When a C atom (bonded to H and 2 C, and to Ru of the surface; C-C 1.42 to 1.46 Å, C-surface Ru 2.36 Å) of intact adsorbed thiophene on Ru(0001) slab with an ordered (2×2) overlayer of O adatoms in threefold hcp positions (¼ monolayer) (areal coverage of 0.99 per square nanometer) is calculated with r2SCAN ΔSCF on r2SCAN+rVV10 geometries (remark: its lab check passed, but had no case like this; partly dissociated, with a bond stretched by over 18%; a bond of the surface opens), the binding energy E$_b$ of the carbon 1s level with respect to the Fermi energy after calibration to one experimental line is 284.43 eV.